{"formula": "cesium tellurate", "sg": "I-42m", "xc": "GGA-PBEsol", "C33 [GPa]": 14.86, "C44 [GPa]": 1.62, "Poisson's ratio (Voigt–Reuss–Hill average)": 0.427, "longitudinal sound speed in the polycrystalline material [km s⁻¹]": 2.335, "polycrystalline transverse sound velocity [km s⁻¹]": 0.833, "elastic Debye temperature θD [K]": 87.85}
{"formula": "lanthanum silver oxysulfide", "sg": "P4/nmm", "xc": "r²SCAN", "C33 [GPa]": 96.64, "C44 [GPa]": 32.02, "Poisson's ratio (Voigt–Reuss–Hill average)": 0.293, "longitudinal sound speed in the polycrystalline material [km s⁻¹]": 4.482, "polycrystalline transverse sound velocity [km s⁻¹]": 2.424, "elastic Debye temperature θD [K]": 303.1}
{"formula": "Ta₂Cr", "sg": "P4/nmm", "xc": "GGA-PBEsol", "C33 [GPa]": 288.0, "C44 [GPa]": 38.36, "Poisson's ratio (Voigt–Reuss–Hill average)": 0.398, "longitudinal sound speed in the polycrystalline material [km s⁻¹]": 4.371, "polycrystalline transverse sound velocity [km s⁻¹]": 1.802, "elastic Debye temperature θD [K]": 243.2}
{"formula": "Ba₂Li", "sg": "I4/mcm", "xc": "HSE", "C33 [GPa]": 12.64, "C44 [GPa]": 4.23, "Poisson's ratio (Voigt–Reuss–Hill average)": 0.271, "longitudinal sound speed in the polycrystalline material [km s⁻¹]": 2.248, "polycrystalline transverse sound velocity [km s⁻¹]": 1.261, "elastic Debye temperature θD [K]": 110.8}
{"formula": "TiMoAl", "sg": "P6₃/mmc", "xc": "GGA-PBEsol", "C33 [GPa]": 395.5, "C44 [GPa]": 40.80, "intraband plasma frequency ωp (isotropic average) [eV]": 4.180, "in-plane Drude plasma frequency [eV]": 4.481, "intraband plasma energy for polarisation parallel to the c axis [eV]": 3.501, "directionally averaged resistivity–mean free path product [10⁻¹⁶ Ω m²]": 12.83}
{"formula": "CaYRu₂Si₂", "sg": "P4mm", "xc": "GGA-PBEsol", "C33 [GPa]": 108.0, "C44 [GPa]": 39.29, "intraband plasma frequency ωp (isotropic average) [eV]": 2.852, "in-plane Drude plasma frequency [eV]": 3.081, "intraband plasma energy for polarisation parallel to the c axis [eV]": 2.327, "directionally averaged resistivity–mean free path product [10⁻¹⁶ Ω m²]": 19.70}
{"formula": "Nb₂Se₃Te", "sg": "P-6m2", "xc": "HSE06+D3(BJ)", "C33 [GPa]": 78.08, "C44 [GPa]": 13.64, "Poisson's ratio (Voigt–Reuss–Hill average)": 0.331}
{"formula": "ZrGa₂Al", "sg": "P4/mmm", "xc": "HSE", "C33 [GPa]": 175.2, "C44 [GPa]": 49.33, "Poisson's ratio (Voigt–Reuss–Hill average)": 0.316, "longitudinal sound speed in the polycrystalline material [km s⁻¹]": 5.062, "polycrystalline transverse sound velocity [km s⁻¹]": 2.623, "elastic Debye temperature θD [K]": 339.4}
{"formula": "Ag2TeI6", "sg": "P-31m", "xc": "rVV10", "C33 [GPa]": 24.62, "C44 [GPa]": 3.22, "Poisson's ratio (Voigt–Reuss–Hill average)": 0.359}
{"formula": "BaCu2P2", "sg": "P4/nmm", "xc": "HSE", "C33 [GPa]": 115.5, "C44 [GPa]": 68.54, "Poisson's ratio (Voigt–Reuss–Hill average)": 0.258, "longitudinal sound speed in the polycrystalline material [km s⁻¹]": 4.839, "polycrystalline transverse sound velocity [km s⁻¹]": 2.763, "elastic Debye temperature θD [K]": 347.3}
{"formula": "ZnPbAs₂", "sg": "R3m", "xc": "GGA-PBEsol", "C33 [GPa]": 95.58, "C44 [GPa]": 16.97, "Poisson's ratio (Voigt–Reuss–Hill average)": 0.314, "longitudinal sound speed in the polycrystalline material [km s⁻¹]": 3.525, "polycrystalline transverse sound velocity [km s⁻¹]": 1.835, "elastic Debye temperature θD [K]": 206.0}
{"formula": "LaCuAl₂Ga", "sg": "I4mm", "xc": "HSE", "C33 [GPa]": 131.3, "C44 [GPa]": 72.84, "Poisson's ratio (Voigt–Reuss–Hill average)": 0.216, "longitudinal sound speed in the polycrystalline material [km s⁻¹]": 5.443, "polycrystalline transverse sound velocity [km s⁻¹]": 3.277, "elastic Debye temperature θD [K]": 401.3}